Simulation summary

compound & symmetry & system & functional & remark & result \\
\hline
amorphous InZnO_x (In/Zn = 5/1) & - & In atom (with a share of the trapped electrons; neighbours O at 2.04, 2.09 and 2.11 Å; nearest metal In at 2.88 Å; 1.65 Å from the defect) at an O vacancy (charge 0; the missing O was bonded to 3 In; nearest metals In at 1.6 Å, In at 1.7 Å, In at 2.0 Å and In at 3.8 Å) & HSE06 on r2SCAN geometries & such values missed their lab check, which had only other elements; a learned potential made the glass & C_Q (e²qQ/h) of ¹¹⁵In -154 MHz; asymmetry η$_{Q}$ of the quadrupole coupling tensor 0.20 \\
vacancy-compensated antipolar Pbca-HfO$_{2}$ (6.25 cation% Y, 6.25 cation% Gd, 3.12% of O sites vacant) & - & no applied stress, one SQS realization with cell contents Hf$_{28}$Y$_{2}$Gd$_{2}$O$_{62}$ & r2SCAN+rVV10 & - & mean atomic charge of Y from Bader analysis 2.25 e; mean atomic charge of Hf from Bader analysis 2.72 e; mean atomic charge of Gd from Bader analysis 2.22 e; mean atomic charge of O from Bader analysis -1.37 e \\
amorphous InZnO_x (In/Zn = 1/3) & - & O atom (bonded to 5 Zn; 2.97 Å from the defect) at an O vacancy (charge +2; the missing O was bonded to 1 In and 2 Zn; nearest metals Zn at 2.2 Å, In at 2.2 Å, Zn at 2.2 Å, Zn at 2.5 Å and Zn at 2.8 Å) & HSE06 on r2SCAN geometries & such values missed their lab check; a learned potential made the glass & C_Q (e²qQ/h) of ¹⁷O -1.84 MHz \\
Si$_{0.5}$Ge$_{0.5}$(100) decorated with OH on each dimer's Si atom and H on its Ge atom, zigzag along the row & - & band of the skeletal bend at Hf bonded to three N and O (mixed with the torsion of CH3 bonded to N; skeletal bend at N bonded to two C and Hf; one mode per cell) at the reacting site after the step O-H* + Hf(NMe2)4 → O-Hf(NMe2)3* + HNMe2, 1.2 nm² supercell & GGA-PBEsol & not checked against measurements; one random arrangement of the alloy; the product may have lower forms & infrared intensity per cell for polarization perpendicular to the surface 3.6 km/mol \\
CH$_{2}$NN on Pt(111) & - & - & rev-vdW-DF2 & - & nearest surface Pt distance from adsorbate C 2.07 Å; nearest surface Pt distance from adsorbate N 2.04 Å; C–H bond length in the adsorbate 1.10 Å; C–N bond length in the adsorbate 1.45 Å; N-N bond length of the adsorbed species 1.18 Å \\
crystalline InP (F-43m) containing 6.25 Ga_In impurities per hundred In sites (1.2×10²¹ cm⁻³) & - & regular array of uncharged dopant atoms, r2SCAN+rVV10-optimized cell of the undoped host, spin-orbit effects omitted & r²SCAN & not checked against measurements & VBM shift upon doping, with host-core alignment -0.015 eV; unfolded spectral weight of the valence band maximum 99 %; percentage contribution of gallium to the valence band maximum (VBM) 1.1 %; CBM energy of the doped crystal relative to the pristine CBM, after alignment at the host cores -0.055 eV; band-unfolding weight of the CBM state 99 %; Ga contribution to the conduction band minimum 3.4 % \\
4H-SiC & - & Ti–H complex (Ti$_{\mathrm{Si}}$–H$_{\mathrm{i}}$), Si_k site, net magnetic moment 0 μB when the charge is +1 and 1 μB when it is 0 & HISS & one charge is never the lowest (negative U); such values missed their lab check & lattice relaxation energy in charge state +1, starting from the relaxed structure of charge state 0 0.73 eV; lattice relaxation energy in charge state 0, starting from the relaxed structure of charge state +1 0.69 eV \\
amorphous GaZnO_x (Ga/Zn = 1/1) & - & O atom (bonded to 2 Ga and 1 Zn; 2.90 Å from the defect) at an O vacancy holding one H (charge +1; as H on metal; the missing O was bonded to 3 Ga; nearest metals Ga at 1.9 Å, Ga at 2.4 Å, Ga at 2.8 Å, Zn at 2.9 Å and Zn at 3.4 Å) & HSE06 on r2SCAN geometries & such values missed their lab check; a learned potential made the glass & C_Q (e²qQ/h) of ¹⁷O 4.95 MHz \\
hexagonal TaB$_{2}$ & No. 191 & migration of the Ru interstitial & r²SCAN & - & m_Ru, lowest-energy state 0 μ_B; relaxation volume Ω$_{rel}$ of the lowest-energy state 24.6 Å³; shortest Ru-B distance in the lowest-energy state 1.98 Å \\
BN & F-43m & Mg on B's site next to a vacancy of N, charge +2, atom: B with 3 N at 1.46 Å, 1.9 Å from the defect & r2SCAN ΔSCF & such values missed their lab check, which had only other elements & initial-state contribution to the B 1s core-level shift relative to the perfect crystal 2.13 eV \\
tetragonal P4mm PbTiO$_{3}$(001) ferroelectric capacitor with Rh(001) electrodes under short-circuit boundary conditions & - & film 16 cation planes thick, bottom/top terminal layers TiO$_{2}$/PbO, fcc Rh electrodes adopting the film's in-plane lattice parameter, abrupt, single-domain, polarization directed toward the upper interface & RPBE on r2SCAN+rVV10 geometries & not checked against measurements & E$_{z}$ in the film (+z along the out-of-plane polarization) 0.0 MV/cm \\
α-quartz SiO2 & P3221 & S on O's site next to S on O's site, in its lowest form at each charge & HSE & the supercell may bias an open shell's anisotropy; not checked against measurements & hydrostatic strain-induced shift in formation energy for charge state q = +1 at ΔV/V = -1.5%, with E$_{F}$ at the valence band maximum 85 meV; hydrostatic strain-induced shift in formation energy for charge state q = +1 at ΔV/V = +1.5%, with E$_{F}$ at the valence band maximum -72 meV; change in defect formation energy at -2% biaxial strain in the (001) plane for charge state +1, with the Fermi level at the VBM 235 meV; change in defect formation energy at +2% biaxial strain in the (001) plane for charge state +1, with the Fermi level at the VBM -168 meV; formation enthalpy change of the defect in charge state +1 with uniaxial loading along [100] to -1% strain, preferred orientation, Fermi energy at the valence-band edge 53 meV; formation enthalpy change of the defect in charge state +1 with uniaxial loading along [100] to +1% strain, preferred orientation, Fermi energy at the valence-band edge -38 meV \\